First-principles data

cleavage of the Si–C bond in Si(CH2SiH3)(OH)2-CH2SiH3 (model cluster for SiC or SiCO) by aqueous HF2⁻, 3 added explicit waters, c(etchant) = 1 mol/L, along the associative path | ωB97M-V/SMD//B3LYP-D4 (remark: this method missed its lab check) | ΔE‡_elec(gas) contribution to ΔG‡ (25 °C) -29.2 kJ mol⁻¹ | solvation part of ΔG_act (continuum model, T = 25 °C) 113.3 kJ mol⁻¹ | vibrational zero-point term in the activation Gibbs energy at T = 25 °C 7.1 kJ mol⁻¹ | thermal enthalpy contribution to ΔG‡ at 25 °C -2.1 kJ mol⁻¹ | contribution of the entropy of activation to ΔG‡ at 25 °C (−TΔS‡) 58.9 kJ mol⁻¹
HO2⁻-mediated Ge–Ge bond oxidation of the Ge model cluster GeH2(GeH3)–GeH3 in water, microsolvated by 3 additional waters, 1 mol/L etchant, concerted oxidation | ωB97M-V/SMD//B3LYP-D4 (remark: this method missed its lab check; probably too high, as this functional overestimates saddles with a long O-O bond; ωB97M-V's barriers for Ge and SiGe are far above those from measured etch rates) | ΔE‡_elec(gas) contribution to ΔG‡ (25 °C) 3.1 kJ mol⁻¹ | solvation part of ΔG_act (continuum model, T = 25 °C) 64.6 kJ mol⁻¹ | vibrational zero-point term in the activation Gibbs energy at T = 25 °C 2.6 kJ mol⁻¹ | thermal enthalpy contribution to ΔG‡ at 25 °C 1.8 kJ mol⁻¹ | contribution of the entropy of activation to ΔG‡ at 25 °C (−TΔS‡) 48.6 kJ mol⁻¹
the aqueous cleavage of the Si-N bond of Si(CH3)2(NH2)-NHSiH3 (a cluster model of SiCN) by OH⁻, 3 further explicit waters, etchant at 1 mol/L, associative path | ωB97M-V/SMD//B3LYP-D4 (remark: this method missed its lab check; ωB97M-V's Si-N barriers are far below those from measured etch rates) | ΔE‡_elec(gas) contribution to ΔG‡ (25 °C) -31.1 kJ mol⁻¹ | solvation part of ΔG_act (continuum model, T = 25 °C) 38.7 kJ mol⁻¹ | vibrational zero-point term in the activation Gibbs energy at T = 25 °C 14.0 kJ mol⁻¹ | thermal enthalpy contribution to ΔG‡ at 25 °C -7.3 kJ mol⁻¹ | contribution of the entropy of activation to ΔG‡ at 25 °C (−TΔS‡) 70.7 kJ mol⁻¹
breaking of the Al-O bond in [Al(OH)3-OSi(OH)3]⁻ (a model cluster for aluminum silicate) by HF in aqueous solution, extra explicit waters: 3, etchant: 1 M, path: new group binds to the metal first | ωB97M-V/SMD//B3LYP-D4 (remark: this method missed its lab check; the metal has fewer neighbors than in many solids, so may react far more easily than its film; the metal may hold too few waters; ωB97M-V's barriers on metals are below measured ones; forms with a further bridge, which can be much lower, were left out) | ΔE‡_elec(gas) contribution to ΔG‡ (25 °C) 74.3 kJ mol⁻¹ | solvation part of ΔG_act (continuum model, T = 25 °C) -5.1 kJ mol⁻¹ | vibrational zero-point term in the activation Gibbs energy at T = 25 °C -8.8 kJ mol⁻¹ | thermal enthalpy contribution to ΔG‡ at 25 °C -6.2 kJ mol⁻¹ | contribution of the entropy of activation to ΔG‡ at 25 °C (−TΔS‡) 13.5 kJ mol⁻¹
splitting in aqueous solution, by the F⁻ anion with the NH4⁺ cation, of the Si–N bond in the SiF3-NHSiH3 cluster used to model silicon nitride, 3 additional explicit water molecules, 1 M preassociated etchant, associative pathway | ωB97M-V/SMD//B3LYP-D4 (remark: this method missed its lab check; ωB97M-V's Si-N barriers are far below those from measured etch rates) | ΔE‡_elec(gas) contribution to ΔG‡ (25 °C) 70.1 kJ mol⁻¹ | solvation part of ΔG_act (continuum model, T = 25 °C) -30.5 kJ mol⁻¹ | vibrational zero-point term in the activation Gibbs energy at T = 25 °C -8.9 kJ mol⁻¹ | thermal enthalpy contribution to ΔG‡ at 25 °C -4.9 kJ mol⁻¹ | contribution of the entropy of activation to ΔG‡ at 25 °C (−TΔS‡) 11.4 kJ mol⁻¹
aqueous Si-Ge scission with F⁻ as the etching species (Si(GeH3)2F-GeH3 cluster for SiGe), 3 added explicit waters, c(etchant) = 1 mol/L, along the associative path | ωB97M-V/SMD//B3LYP-D4 (remark: this method missed its lab check; ωB97M-V's barriers for Ge and SiGe are far above those from measured etch rates) | ΔE‡_elec(gas) contribution to ΔG‡ (25 °C) -83.3 kJ mol⁻¹ | solvation part of ΔG_act (continuum model, T = 25 °C) 78.4 kJ mol⁻¹ | vibrational zero-point term in the activation Gibbs energy at T = 25 °C -4.7 kJ mol⁻¹ | thermal enthalpy contribution to ΔG‡ at 25 °C -2.8 kJ mol⁻¹ | contribution of the entropy of activation to ΔG‡ at 25 °C (−TΔS‡) 64.0 kJ mol⁻¹
H3PO4-induced Si–C bond scission in Si(OH)3–CH3 (low-k OSG cluster model) in water, 3 more waters included explicitly, 1 mol dm⁻³ etchant, proceeds dissociatively | ωB97M-V/SMD//B3LYP-D4 (remark: this method missed its lab check) | ΔE‡_elec(gas) contribution to ΔG‡ (25 °C) 11.9 kJ mol⁻¹ | solvation part of ΔG_act (continuum model, T = 25 °C) 103.2 kJ mol⁻¹ | vibrational zero-point term in the activation Gibbs energy at T = 25 °C 0.1 kJ mol⁻¹ | thermal enthalpy contribution to ΔG‡ at 25 °C -4.4 kJ mol⁻¹ | contribution of the entropy of activation to ΔG‡ at 25 °C (−TΔS‡) 62.4 kJ mol⁻¹
Si nitride Si-N bond cleavage by F⁻ (Si(OH)3-N(SiH3)2 cluster, water as solvent), 3 added explicit waters, c(etchant) = 1 mol/L, along the associative path | ωB97M-V/SMD//B3LYP-D4 (remark: this method missed its lab check; ωB97M-V's Si-N barriers are far below those from measured etch rates) | ΔE‡_elec(gas) contribution to ΔG‡ (25 °C) -76.1 kJ mol⁻¹ | solvation part of ΔG_act (continuum model, T = 25 °C) 78.5 kJ mol⁻¹ | vibrational zero-point term in the activation Gibbs energy at T = 25 °C 9.7 kJ mol⁻¹ | thermal enthalpy contribution to ΔG‡ at 25 °C -9.1 kJ mol⁻¹ | contribution of the entropy of activation to ΔG‡ at 25 °C (−TΔS‡) 77.1 kJ mol⁻¹